With r²SCAN on HSE06 geometries, we obtain for the complex formed by a missing O atom and B on the Mg site in B1 magnesium oxide (charge 0, spin 1/2, about Cs symmetry, nucleus: B with 2 O at 1.50 Å and 3 Mg at 2.48 to 2.51 Å, part of the defect and with the most spin) (remark: in a test radical the isotropic part was over 25% off the all-electron value) an a_iso(¹¹B) of 629 MHz and an A_dip(¹¹B) (A∥ = A_iso + 2A_dip) of 31.3 MHz. With r²SCAN on HSE06 geometries, we obtain for the complex formed by a missing N atom and C on the N site in zinc blende boron nitride (charge -1, spin 1/2, about Cs symmetry, nucleus: B with 3 N at 1.53 to 1.60 Å, with the most spin) (remark: in a test radical the isotropic part was over 25% off the all-electron value) an a_iso(¹¹B) of 228 MHz and an A_dip(¹¹B) (A∥ = A_iso + 2A_dip) of 21.7 MHz. Calculations on the complex formed by B on the Si site and Al on the Si site in tetragonal HfSiO₄ (hafnium silicate) (space group I4₁/amd) (charge -1, spin 1/2, about Cs symmetry, nucleus: B with 4 O at 1.45 to 1.62 Å, part of the defect, 1.62 Å from the atom with the most spin) with DD-PBE0 on HSE06 geometries yield an a_iso(¹¹B) of -13.8 MHz, an A_dip(¹¹B) (A∥ = A_iso + 2A_dip) of 2.96 MHz, a boron-11 quadrupole coupling constant (QCC) of 1.71 MHz and a N↑ − N↓ in the atom's Voronoi cell of -0.014 electrons. Calculations on the complex formed by a substitutional S impurity and a substitutional B impurity in cubic diamond (carbon) (charge 0, spin 1/2, about Cs symmetry, nucleus: B with 3 C at 1.55 to 1.56 Å and 1 S at 1.72 Å, part of the defect, 1.72 Å from the atom with the most spin) with DD-PBE0 on HSE06 geometries yield an a_iso(¹¹B) of -6.19 MHz, an A_dip(¹¹B) (A∥ = A_iso + 2A_dip) of 0.86 MHz, a boron-11 quadrupole coupling constant (QCC) of 1.96 MHz and a N↑ − N↓ in the atom's Voronoi cell of 0.006 electrons. Calculations on the complex formed by B on the C site and Al on the Si site in 4H-silicon carbide (4H polytype, charge +1, spin 1/2, on the hexagonal site of Si and the quasi-cubic site of C, about Cs symmetry, nucleus: B with 3 Si at 1.93 to 1.96 Å and 1 Al at 2.38 Å, part of the defect and with the most spin) with DD-PBE0 on HSE06 geometries (remark: this charge is never the stable one; probably depends on the cell's size) yield an a_iso(¹¹B) of 3.48 MHz, an A_dip(¹¹B) (A∥ = A_iso + 2A_dip) of 11.9 MHz, a boron-11 quadrupole coupling constant (QCC) of 4.69 MHz and a N↑ − N↓ in the atom's Voronoi cell of 0.148 electrons.